First-principles data

Calculations on Ag2InBS4 in I-4 ((001)-plane biaxial strain: +3%) with DFT (r2SCAN) yield an ε_s of 10.6.
Calculations on AuIn3As2Te2 in P-4m2 (shear strain of +6.75% between the [110] and [001] directions) with DFT (LDA) yield a strain energy per atom of 11.31 meV/atom and a shear stress of 1.749 GPa.
With HSE06+D3, we obtain for NaH2N in P-421m a calculated smallest direct gap of 4.060 eV.
Calculations on ZrTi2AgN in P4/mmm with hybrid DFT (HSE06) yield an E_f of -0.80 eV atom⁻¹.
Experiment gives Y2S3 (P21/m) a formation enthalpy of -2.446 eV/atom (298 K). With r²SCAN+SOC, we obtain for Y2S3 in C2/c an E_f of -2.42 eV atom⁻¹.
With PET-OMat-S (machine-learned potential), we obtain for Ca3La2 in R-3m (at 4 GPa) a frequency of the lowest Γ-point optical mode (negative values denote imaginary frequencies) of 35.42 1/cm.
Calculations on InTi2AlSb4 in R3m with GAM yield a cell volume per atom of 29.7 Å³ per atom.
Calculations on Ti2NiSi2 in P4/mbm with DFT (r2SCAN) yield a DOS within ~0.2 eV of E_F of 0.529 states/eV per atom.
With hybrid DFT (HSE06), we obtain for Pt2Zn4AlSi in P-6m2 a calculated bandgap of 0.00 eV.
Calculations on CsRbAl2S4 in C2 (-3% uniaxial strain along [010], other dimensions held) with DFT-PBEsol (remark: without LO-TO splitting) yield an ω_max(Γ) of 521 1/cm.
Calculations on AgGaSn in Fmmm with DFT-PBEsol yield a frequency of the lowest Γ-point optical mode (negative values denote imaginary frequencies) of 27.00 1/cm.
With hybrid DFT (HSE06), we obtain for NbCoPdSi2 in I-4m2 (remark: doubtful) a frequency of the lowest Γ-point optical mode (negative values denote imaginary frequencies) of 101.3 1/cm.